Q: What does HSE06 ΔSCF on r²SCAN geometries give for an O atom (neighbours Ga at 2.07 Å (which has 4 O), In at 2.16 Å (4 O), In at 2.18 Å (5 O), Zn at 2.18 Å (5 O); 2.15 Å from the defect) at an O vacancy (charge 0; the missing O was bonded to 2 In and 1 Ga; nearest metals In at 1.6 Å, Ga at 1.7 Å, In at 2.4 Å, Zn at 3.3 Å and In at 3.6 Å) in amorphous mixed oxide of indium, gallium and zinc in the atomic proportions 5:1:6 (remark: not checked against measurements; a learned potential made the glass; it may ionize in a larger cell)?
A: The core-electron binding energy shift ΔCEBE of O 1s from the O mean in the defect-free film is 0.30 eV.

Q: What does r²SCAN ΔSCF give for an O atom (of a hydroxyl; neighbours Ga at 1.85 Å (which has 4 O), Ga at 2.10 Å (5 O), In at 2.37 Å (5 O); H at 1.014 Å; 1.01 Å from the defect) at interstitial H (charge -1; as a hydroxyl; nearest metals Ga at 2.2 Å, Ga at 2.7 Å, Ga at 2.7 Å, Ga at 2.8 Å and In at 3.0 Å) in amorphous In-Ga-Zn oxide (In:Ga:Zn = 1:4:1) (remark: a learned potential made the glass; metals trap two of the electrons, and in HSE06 such forms are almost never as stable as charge +1; includes a lasting rearrangement of the glass; without the cell's charged background, about 0.2 eV higher per unit of positive charge)?
A: The core-electron binding energy shift ΔCEBE of O 1s from the O mean in the defect-free film is 0.55 eV.

Task: estimate the LAK ΔSCF on r²SCAN geometries result for an O atom (neighbours Ga at 1.88 Å (which has 3 O), Ga at 1.88 Å (4 O), Ga at 1.92 Å (4 O); 2.52 Å from the defect) at an O vacancy holding one H (charge -1; as H on metal; the missing O was bonded to 3 Ga; nearest metals Ga at 1.6 Å, Ga at 2.1 Å, Ga at 2.9 Å, In at 3.1 Å and In at 3.4 Å) in amorphous indium-gallium oxide (1:2 In:Ga) (remark: not checked against measurements; a learned potential made the glass; metals trap two of the electrons, and in HSE06 such forms are almost never as stable as charge +1; includes a lasting rearrangement of the glass; without the cell's charged background, about 0.2 eV higher per unit of positive charge).
Answer: core-electron binding energy shift ΔCEBE of O 1s from the O mean in the defect-free film 0.51 eV

Task: estimate the r²SCAN ΔSCF result for Na on Cu's site next to a vacancy of Cu in Cu2O (space group Pn-3m) (charge -1, atom: O with 3 Cu at 1.82 to 1.83 Å and 1 Na at 2.26 Å, 1.7 Å from the defect) (remark: such values missed their lab check).
Answer: change in oxygen 1s binding energy from its perfect-crystal value -1.41 eV, initial-state term of ΔE_B(O 1s) (defective minus perfect crystal) -1.37 eV and final-state contribution to the O 1s core-level shift relative to the perfect crystal -0.04 eV

Task: estimate the r²SCAN ΔSCF result for Ga on Hf's site next to a vacancy of O in HfZrO4 (space group Pc) (polar orthorhombic phase, Hf and Zr in alternate (001) planes, charge -3, on the O site with 2 Hf at 2.04 to 2.14 Å and 1 Zr at 2.17 Å, atom: O with 1 Ga at 2.05 Å and 2 Zr at 2.05 to 2.06 Å, 2.1 Å from the defect) (remark: such values missed their lab check).
Answer: O 1s core-level shift relative to the same site in the perfect crystal -0.75 eV, O 1s core-level binding energy shift relative to the average over O sites in the perfect crystal -0.97 eV, O 1s initial-state CLS vs. the equivalent site in defect-free bulk -0.47 eV and ΔE_B(O 1s) due to final-state effects (vs. the same site in the pristine host) -0.28 eV

Task: estimate the r²SCAN ΔSCF on r²SCAN+rVV10 geometries result for a surface O atom (bonded to H and 2 La, and to Zn of the adsorbate; level with the adsorbate-free surface's top heavy atom; one of 3 alike) beside the adsorbed product of the step O-H* + ZnEt2 → O-ZnEt* + C2H6 on hydroxylated hexagonal La2O3(0001) surface at a coverage of 10.0 OH nm⁻² (at a coverage of 0.83/nm²) (remark: its lab check passed, but had no case like this; one of several forms of this termination; the surface is metastable, as it has a lower form; the substrate's O line converged slowly; the product may have lower forms; a little less sure, as it converged slowly).
Answer: binding energy offset of the oxygen 1s photoemission peak from the substrate's own peak 2.86 eV and core-hole screening contribution to the O 1s BE shift relative to the substrate signal 1.37 eV

Task: estimate the HSE06 ΔSCF result for an O atom (bonded to 1 H at 0.97 Å and 3 Hf at 2.21 to 2.41 Å; bonded to the added H; 2.9 Å into the amorphous HfO2 from the interface) at interstitial H (charge +1; 3.3 Å into the amorphous HfO2 from the interface) in a stack of a-HfO2/a-InGaZnO4 stack (remark: atoms' shifts narrowly missed their lab check; one small model of the interface).
Answer: O 1s binding energy shift relative to the average inside the defect-free amorphous HfO2 2.56 eV

Task: estimate the PBEsol ΔSCF on HSE06 geometries result for an O atom (bonded to 3 Al at 1.77 to 1.94 Å; 2.4 Å from the defect's centre; 4.5 Å into the amorphous Al2O3 from the interface) at an O vacancy (charge +2; 3.3 Å into the amorphous Al2O3 from the interface) in a stack of a-Al2O3/a-In3GaZn2O8 stack (remark: atoms' shifts narrowly missed their lab check; one small model of the interface; includes a wider rearrangement of the stack).
Answer: O 1s binding energy shift relative to the average inside the defect-free amorphous Al2O3 0.87 eV, initial-state (IS) core-level shift ΔE_IS of O 1s, with the mean binding energy inside the defect-free amorphous Al2O3 taken as zero 0.96 eV and core-hole screening part of the oxygen 1s XPS peak shift from the mean position inside the defect-free amorphous Al2O3 layer -0.09 eV

Q: What does RPBE ΔSCF on r²SCAN+rVV10 geometries give for an O atom (in ClMoO2; bonded to Mo, and to Ta of the surface; one of 2 alike) of the adsorbed product of the step MoO2Cl2 → MoO2Cl* + Cl* on clean cubic TaN(100) in a distorted geometry (at a coverage of 0.65/nm²) (remark: not checked against measurements; the thin slab distorts; the surface is metastable, as it has a lower form; the program warned about the relaxation's electronic state; the slab is probably too thin, so it may be 0.4 eV off; the product may have lower forms)?
A: The O 1s binding energy shift relative to O bonded to Mo in gas-phase MoO2Cl2 (work function of the adsorbate-free surface added) is -5.02 eV.

Q: What does LAK ΔSCF on r²SCAN geometries give for an O atom (neighbours Ga at 1.85 Å (which has 4 O), Zn at 1.94 Å (4 O), Zn at 1.94 Å (4 O), Zn at 2.32 Å (3 O); 2.58 Å from the defect) at an O vacancy holding one H (charge -1; as H on metal; the missing O was bonded to 1 Ga and 2 Zn; nearest metals Zn at 1.5 Å, Ga at 1.6 Å, Zn at 1.9 Å, Ga at 3.2 Å and Zn at 3.2 Å) in amorphous Ga-Zn oxide (Ga:Zn = 1:2) (remark: not checked against measurements; a learned potential made the glass; metals trap two of the electrons, and in HSE06 such forms are almost never as stable as charge +1; without the cell's charged background, about 0.2 eV higher per unit of positive charge)?
A: The core-electron binding energy shift ΔCEBE of O 1s from the O mean in the defect-free film is -0.10 eV.

Task: estimate the HSE06 ΔSCF on r²SCAN geometries result for an O atom (neighbours Ga at 1.84 Å (which has 4 O), Ga at 1.86 Å (4 O), Zn at 1.96 Å (4 O)) in amorphous gallium-zinc oxide (2:1 Ga:Zn) (defect-free, melt-quenched sample 5) (remark: not checked against measurements; a learned potential made the glass).
Answer: core-electron binding energy shift ΔCEBE of O 1s from the O mean in the defect-free film 0.17 eV

Q: What does HSE06 ΔSCF on r²SCAN geometries give for an O atom (neighbours In at 2.04 Å (which has 4 O), In at 2.11 Å (5 O), In at 2.30 Å (5 O), In at 2.35 Å (6 O); 2.62 Å from the defect) at an O vacancy holding one H (charge +1; as H on metal; the missing O was bonded to 3 In and 1 Zn; nearest metals In at 1.9 Å, In at 2.3 Å, In at 2.3 Å, Zn at 2.7 Å and In at 3.3 Å) in amorphous In-Zn oxide (In:Zn = 2:1) (remark: not checked against measurements; a learned potential made the glass; without the cell's charged background, about 0.2 eV higher per unit of positive charge)?
A: The core-electron binding energy shift ΔCEBE of O 1s from the O mean in the defect-free film is 0.16 eV.

Task: estimate the PBEsol ΔSCF on r²SCAN geometries result for titanium on the silicon site adjacent to oxygen on the carbon site in 4H-carborundum (space group P63mc) (4H polytype, charge 0, on the C site with 4 Si at 1.88 to 1.90 Å and the Si site with 4 C at 1.88 to 1.89 Å, atom: O with 2 Si at 1.69 Å and 1 Ti at 2.10 Å, part of the defect) (remark: such values missed their lab check; the ground state's spin is unsure).
Answer: O 1s XPS chemical shift vs. O on the C site (q = +2) -2.08 eV

Q: What does r²SCAN ΔSCF on r²SCAN+rVV10 geometries give for an O atom (in OH; bonded to H, and to In of the surface) of the adsorbed product of the step H2O → OH* + H* (H2O dissociates at a bond to H) on clean InP(110) slab (at a coverage of 0.68/nm²) (remark: not checked against measurements; the product may have lower forms)?
A: The shift in O 1s core ionisation energy relative to oxygen attached to 2 H in H2O gas is -5.29 eV, the initial-state component of the O 1s binding energy shift with respect to O coordinated by 2 H atoms in gaseous H2O is -1.31 eV and the final-state component ΔE_final of the O 1s shift from O bonded to 2 H in H2O gas is -3.98 eV.

Q: What does PBEsol ΔSCF on r²SCAN+rVV10 geometries give for an O atom (bonded to 2 O, and to Zr of the surface) of intact adsorbed O3 on clean m-ZrO2(-111) (at a coverage of 0.75/nm²) (remark: not checked against measurements; less sure, as electrons probably drifted into a level that the hole pulls down)?
A: The O 1s core-level shift relative to O bonded to 2 O in gas-phase O3 is -7.12 eV.

Task: estimate the HSE06 ΔSCF on r²SCAN geometries result for an O atom (of a hydroxyl; neighbours Zn at 1.92 Å (which has 4 O), In at 2.46 Å (4 O), In at 2.59 Å (6 O); H at 0.992 Å; 0.99 Å from the defect) at interstitial H (charge -1; as a hydroxyl; nearest metals Zn at 2.5 Å, In at 2.8 Å, In at 3.0 Å, In at 3.1 Å and Zn at 3.2 Å) in amorphous mixed oxide of indium, gallium and zinc in the atomic proportions 2:1:2 (remark: a learned potential made the glass; metals trap two of the electrons, and in HSE06 such forms are almost never as stable as charge +1; without the cell's charged background, about 0.2 eV higher per unit of positive charge).
Answer: core-electron binding energy shift ΔCEBE of O 1s from the O mean in the defect-free film 0.35 eV

Q: What does r²SCAN ΔSCF give for an O atom (neighbours Ga at 1.88 Å (which has 4 O), Ga at 1.90 Å (5 O), Ga at 1.91 Å (4 O); 2.16 Å from the defect) at an O vacancy (charge +2; the missing O was bonded to 2 Ga and 1 Zn; nearest metals Ga at 2.1 Å, Ga at 2.5 Å, Zn at 2.6 Å, Ga at 2.9 Å and Ga at 3.3 Å) in amorphous gallium-zinc oxide (5:1 Ga:Zn) (remark: not checked against measurements; a learned potential made the glass; includes a lasting rearrangement of the glass; without the cell's charged background, about 0.2 eV higher per unit of positive charge)?
A: The core-electron binding energy shift ΔCEBE of O 1s from the O mean in the defect-free film is 0.88 eV.

Task: estimate the HSE06 ΔSCF on r²SCAN+rVV10 geometries result for an O atom (in a molecule with no bond to the surface; bonded to H and C; accepting an H bond from N, donating an H bond to N) of intact adsorbed acetic acid on a-Si3N4 with 4.3 NH2/nm² and 4.3 NH/nm² (at a coverage of 0.86/nm²) (remark: not checked against measurements; one small patch, and a learned potential made the glass; the surface is metastable, as it has a lower form).
Answer: O 1s core-level shift (CLS) from the O with H and C as bonded neighbors in an isolated AcOH molecule -3.27 eV

Task: estimate the PBEsol ΔSCF on HSE06 geometries result for an O atom (bonded to 2 Si at 1.61 to 1.62 Å with an angle of 156°; 3.1 Å from the defect's centre; 2.0 Å into the amorphous SiO2 from the interface at the C face (000-1) of 4H-SiC) at a C dangling bond (backed by three Si) with P in place of the C (charge 0; 0.3 Å into the 4H-SiC from the interface at the C face (000-1) of 4H-SiC) in a stack of SiO2/4H-SiC (polar faces) (remark: atoms' shifts narrowly missed their lab check; one small model of the interface).
Answer: O 1s core-level shift relative to the same atom in the defect-free structure -0.18 eV, initial-state component of the O 1s CLS vs. the same atom in the defect-free cell -0.13 eV and final-state contribution to the O 1s core-level shift relative to the same atom without the defect -0.05 eV

Task: estimate the HSE06 ΔSCF on r²SCAN+rVV10 geometries result for an O atom (in C4H10GaO3; bonded to O and Ga; accepting an H bond from O) of the adsorbed product of the step O-GaEt2* + O3 → O-GaEt(OOOEt)* (earlier: GaEt3 binds at O-H and loses Et as C2H6) on (101)-oriented α-cristobalite SiO2 with a single-silanol surface concentration of 4.9 × 10¹⁴ cm⁻² (at a coverage of 0.61/nm²) (remark: not checked against measurements; the product may have lower forms).
Answer: O 1s BE shift (reference: O attached to O in O3 vapor) -3.99 eV

Task: estimate the HSE06 ΔSCF on r²SCAN+rVV10 geometries result for an O atom (bonded to C, and to Al of the surface) of intact adsorbed hexafluoroacetylacetone (enol) on bare AlN(10-10) (coverage 1.08 per nm²) (remark: not checked against measurements; at best metastable, as a reacted form is lower).
Answer: O 1s chemical shift relative to O bonded to C in gas-phase Hhfac -2.21 eV

Task: estimate the HSE06 ΔSCF on r²SCAN+rVV10 geometries result for an O atom (in HOZn; bonded to H and Zn, and to Zn of the surface) of the adsorbed product of the step O-ZnMe* + H2O → O-Zn(OH)* + CH4 (earlier: ZnMe2 binds at O-H and loses Me as CH4) on hydroxylated wurtzite ZnO(0001) (5.6 bridging OH/nm²) (at a coverage of 0.92/nm²) (remark: not checked against measurements; the slab has an unscreened polarization field; the product may have lower forms).
Answer: shift in O 1s core ionisation energy relative to oxygen attached to 2 H in H2O gas -5.21 eV

Task: estimate the r²SCAN ΔSCF on HSE06 geometries result for an O atom (bonded to 3 Hf at 2.05 to 2.21 Å; 3.1 Å from the defect's centre; 3.4 Å into the amorphous HfO2 from the interface) at an O vacancy with added 2 F (charge 0; 1.4 Å into the amorphous HfO2 from the interface) in a stack of a-HfO2/a-InGa3Zn2O8 stack (remark: atoms' shifts narrowly missed their lab check; one small model of the interface; includes a wider rearrangement of the stack).
Answer: O 1s core-level shift relative to the same atom in the defect-free structure -0.55 eV

Q: What does PBEsol ΔSCF on r²SCAN+rVV10 geometries give for an O atom (bonded to C, and to Hf of the surface; accepting an H bond from O) of intact adsorbed hexafluoroacetylacetone (enol) on amorphous HfO2 surface at a coverage of 6.7 F atoms per nm² (at a coverage of 0.84/nm²) (remark: not checked against measurements; one small patch, and a learned potential made the glass; the surface is metastable, as it has a lower form; a bond of the surface opens)?
A: The O 1s chemical shift relative to O bonded to C in gas-phase Hhfac is -1.68 eV.